ordered Cs0.5K0.5O4Br0.5Cl0.5 [R3m] by PBEsol → electron effective mass 1.14 m_e
MgRbCsI4 [I4mm] by PBEsol → electron effective mass 0.43 m_e
ordered K0.5Na0.5HgBr3 [R-3] by r2SCAN+SOC → electron effective mass 0.55 m_e
SnPbMgSe3 [P3m1] by r2SCAN → electron effective mass 0.26 m_e